DFT results

A calcium atom occupying a barium lattice site in Ba-Ag-Bi compound BaAgBi (space group P6₃/mmc, #194) (1 out of 8) was studied in r²SCAN, where its substitution energy equals 0.8 eV.